clean Co(0001) compared with amorphous SiO<sub>2</sub> with an OH density of 4.1 nm⁻², initial uptake of HfCl4 after the inhibitor butanal (100 Pa; a layer with a one-molecule gap in each cell wherever it stays), partial pressure of the precursor: 10 Pa / transition-state theory on optB88-vdW//r2SCAN+rVV10 (no better than guessing on published processes) (remark: r2SCAN+rVV10 missed its lab check on sticking probabilities; first steps on ideal surfaces, not a film's selectivity; one patch of a glass that a learned potential made; the limits are for a further step that takes 1 s or no time; the slab has a lower form; this approach missed its lab check on selectivity; uptake on Co(0001) is rough) / log10 uptake-rate ratio, Co(0001) over SiO<sub>2</sub>, at 350 °C (lower bound) -10.1 / upper limit of the log10 uptake-rate ratio Co(0001)/SiO<sub>2</sub> at 350 °C -8.6